* amorphous SiO2 with 4.1 OH/nm², (tert-butylimido)tris(dimethylamido)tantalum adsorbed, A = 1.45 nm², P = 10 Pa: transition-state theory on rev-vdW-DF2//r2SCAN+rVV10 (remark: not checked against measurements; one patch of a glass that a learned potential made; the slab has a lower form) lg θ_eq for molecular adsorption at 250 °C, with no reactions considered -4.2
* bare Ru(0001), butanoic acid adsorbed, 1.01 nm² cell, gas at 10 Pa: transition-state theory on rev-vdW-DF2//r2SCAN+rVV10 (remark: this method missed its lab check on desorption) lg θ_eq for molecular adsorption at 250 °C, with no reactions considered -3.5
* amorphous Al2O3 with 7.2 OH per nm², tetraisopropoxohafnium adsorbed, 2.22 nm² cell, gas at 10 Pa: transition-state theory on r2SCAN+rVV10 (remark: not checked against measurements; includes a surface proton's move; one patch of a glass that a learned potential made; the slab has a lower form) lg θ_eq for molecular adsorption at 250 °C, with no reactions considered 0.0
* bare W(110) surface, (cyclopentadienyl)trimethoxohafnium adsorbed on a full inhibitor layer of (dimethylamino)trimethylsilane (bound by SiMe3(NMe2) → SiC5H14N* + ½ H2; 2.0 per nm²), less one molecule per cell,, A = 1.48 nm², P = 10 Pa: transition-state theory on rev-vdW-DF2//r2SCAN+rVV10 (remark: not checked against measurements; with estimated vibrations) lg θ_eq for molecular adsorption at 250 °C, with no reactions considered 0.0
* a-Si3N4 with 4.3 NH2/nm² and 4.3 NH/nm², dicarbonyl(methylcyclopentadienyl)(nitrosyl)molybdenum adsorbed on a full inhibitor layer of acetic acid (bound by AcOH + NH2* → C2H3O2* + NH3; 4.3 per nm²), less one molecule per cell,, A = 1.16 nm², P = 10 Pa: transition-state theory on r2SCAN+rVV10 (remark: not checked against measurements; one patch of a glass that a learned potential made; the slab has a lower form; with estimated vibrations) lg θ_eq for molecular adsorption at 250 °C, with no reactions considered -6.5